DFT results

When intermetallic WCu7 [Fm-3m, no. 225] (on the lattice of WRh7) is calculated with DFT (LDA) (remark: doubtful), the magnetization M is 0.00 μB per atom.